DFT results

Calculations on BaIn$_6$Rh (space group P4/mmm) with DFT-r2SCAN yield a states at the Fermi level per eV per atom of its element (Ba 5d) of 0.44, a states at the Fermi level per eV per atom of its element (Rh 4d) of 0.38, a states at the Fermi level per eV per atom of its element (In 5s) of 0.040 and a states at the Fermi level per eV per atom of its element (In 5p) of 0.30.
With DFT-r2SCAN, we obtain for HgRu$_4$Sc$_5$ (space group P4/mmm) a states at the Fermi level per eV per atom of its element (Sc 3d) of 0.48, a states at the Fermi level per eV per atom of its element (Ru 4d) of 0.40 and a states at the Fermi level per eV per atom of its element (Hg 5d) of 0.028.